According to ωB97X-D3(BJ), the transition state (TS) of IrCl(CO)3 + N2O → IrOCl(CO)3 + N2, a gas-phase oxygen transfer (singlet reaction channel) has an interatomic distance R(N-O) of the cleaving bond of 1.67 angstrom, a bond order (Mayer) of the N–O bond undergoing cleavage of 0.49, a forming Ir–O bond length of 2.21 angstrom and a Mayer bond order of the forming Ir-O bond of 0.53.

According to ωB97X-D3(BJ), the transition state (TS) of RuCl2(CO)2 + N2O → RuOCl2(CO)2 + N2, a gas-phase oxygen transfer (singlet reaction channel) has an interatomic distance R(N-O) of the cleaving bond of 1.63 angstrom, a bond order (Mayer) of the N–O bond undergoing cleavage of 0.49, a forming Ru–O bond length of 1.89 angstrom and a Mayer bond order of the forming Ru-O bond of 0.90.